crystal  system  functional  remark  result
amorphous Ga-Zn mixed oxide with a molar Ga-to-Zn ratio of 2:1  Ga atom (bonded to 5 O at 1.86 to 2.09 Å), non-defective cell, melt-quench realization 3  r²SCAN with semicore states  such values missed their lab check; a learned potential made the glass  quadrupole coupling C_Q of ⁷¹Ga -12.4 MHz
amorphous In-Ga-Zn-O (In:Ga:Zn = 1:4:1)  Ga atom (bonded to 5 O at 1.88 to 2.09 Å), non-defective cell, melt-quench realization 7  LAK on r²SCAN geometries  such values missed their lab check; a learned potential made the glass  quadrupole coupling C_Q of ⁷¹Ga -23.7 MHz
amorphous In-Ga-Zn-O (In:Ga:Zn = 3:2:1)  Ga atom (bonded to 4 O; 3.14 Å from the defect) at an O vacancy holding one H (charge -1; as H on metal; the missing O was bonded to 2 In, 1 Ga and 1 Zn; nearest metals Ga at 1.6 Å, In at 2.1 Å, In at 2.2 Å, Zn at 2.9 Å and Zn at 3.0 Å)  r2SCAN meta-GGA  such values missed their lab check; a learned potential made the glass; it may ionize in a larger cell; metals trap two of the electrons, and in HSE06 such forms are almost never as stable as charge +1  quadrupole coupling C_Q of ⁷¹Ga 15.2 MHz; field-gradient asymmetry η 0.20
amorphous Ga-Zn mixed oxide with a molar Ga-to-Zn ratio of 5:1  Ga atom (bonded to 5 O; 3.65 Å from the defect) at an O vacancy holding one H (charge +1; as H on metal; the missing O was bonded to 3 Ga; nearest metals Ga at 1.6 Å, Ga at 1.9 Å, Ga at 2.3 Å, Ga at 3.2 Å and Ga at 3.6 Å)  HSE06 on r²SCAN geometries  such values missed their lab check; a learned potential made the glass; includes a lasting rearrangement of the glass  quadrupole coupling C_Q of ⁷¹Ga -23.2 MHz
amorphous In-Ga mixed oxide with a molar In-to-Ga ratio of 1:1  Ga atom (bonded to 4 O; 3.73 Å from the defect) at an O vacancy holding one H (charge -1; as H on metal; the missing O was bonded to 1 In and 2 Ga; nearest metals Ga at 1.6 Å, Ga at 1.6 Å, In at 2.3 Å, In at 3.4 Å and Ga at 3.6 Å)  r2SCAN meta-GGA  such values missed their lab check; a learned potential made the glass; metals trap two of the electrons, and in HSE06 such forms are almost never as stable as charge +1  quadrupole coupling C_Q of ⁷¹Ga 22.9 MHz; field-gradient asymmetry η 0.50
amorphous In-Ga mixed oxide with a molar In-to-Ga ratio of 2:1  Ga atom (bonded to 5 O; 3.85 Å from the defect) at an O vacancy holding one H (charge -1; as H on metal; the missing O was bonded to 2 In and 1 Ga; nearest metals Ga at 1.5 Å, In at 2.0 Å, In at 2.6 Å, In at 3.2 Å and Ga at 3.2 Å)  LAK on r²SCAN geometries  such values missed their lab check; a learned potential made the glass; it may ionize in a larger cell; metals trap two of the electrons, and in HSE06 such forms are almost never as stable as charge +1  quadrupole coupling C_Q of ⁷¹Ga 9.0 MHz
amorphous In-Ga-Zn-O (In:Ga:Zn = 1:1:2)  Ga atom (bonded to 4 O; 3.80 Å from the defect) at an O vacancy (charge 0; the missing O was bonded to 2 Ga and 1 Zn; nearest metals Ga at 1.5 Å, Ga at 1.7 Å, Zn at 2.0 Å, Zn at 3.5 Å and Ga at 3.6 Å)  r2SCAN meta-GGA  such values missed their lab check; a learned potential made the glass  quadrupole coupling C_Q of ⁷¹Ga -9.6 MHz; field-gradient asymmetry η 0.41
amorphous In-Ga-Zn-O (In:Ga:Zn = 2:3:1)  Ga atom (bonded to 4 O; 3.16 Å from the defect) at interstitial H (charge +1; as a hydroxyl; nearest metals Ga at 2.5 Å, In at 2.6 Å, Ga at 2.7 Å, In at 2.9 Å and Ga at 2.9 Å)  HSE06 on r²SCAN geometries  such values missed their lab check; a learned potential made the glass  quadrupole coupling C_Q of ⁷¹Ga 20.7 MHz
amorphous In-Ga-Zn oxide (In:Ga:Zn = 2:1:1)  Ga atom (bonded to 5 O; 2.96 Å from the defect) at interstitial H (charge -1; as H on metal; nearest metals Ga at 1.6 Å, In at 2.6 Å, Ga at 2.7 Å, Zn at 2.7 Å and Ga at 2.8 Å)  HSE06 on r²SCAN geometries  such values missed their lab check; a learned potential made the glass; usually not the lowest form at this charge; the sign means little, as η is near 1  quadrupole coupling C_Q of ⁷¹Ga -9.4 MHz
amorphous In-Ga-Zn-O (In:Ga:Zn = 1:3:6)  Ga atom (bonded to 4 O; 3.00 Å from the defect) at an O vacancy (charge +2; the missing O was bonded to 1 Ga and 2 Zn; nearest metals Zn at 2.3 Å, Zn at 2.4 Å, Ga at 2.5 Å, Zn at 2.9 Å and Ga at 3.0 Å)  HSE06 on r²SCAN geometries  such values missed their lab check; a learned potential made the glass  quadrupole coupling C_Q of ⁷¹Ga -15.5 MHz
amorphous In-Ga mixed oxide with a molar In-to-Ga ratio of 1:2  Ga atom (bonded to 4 O; to 5 O without the defect; 2.40 Å from the defect) at an O vacancy (charge +2; the missing O was bonded to 2 In and 2 Ga; nearest metals Ga at 2.3 Å, In at 2.4 Å, Ga at 2.4 Å, In at 2.4 Å and Ga at 3.3 Å)  LAK on r²SCAN geometries  such values missed their lab check; a learned potential made the glass  quadrupole coupling C_Q of ⁷¹Ga 4.2 MHz
amorphous Ga-Zn mixed oxide with a molar Ga-to-Zn ratio of 1:1  Ga atom (bonded to 4 O at 1.81 to 1.99 Å), non-defective cell, melt-quench realization 4  LAK on r²SCAN geometries  such values missed their lab check; a learned potential made the glass  quadrupole coupling C_Q of ⁷¹Ga 29.7 MHz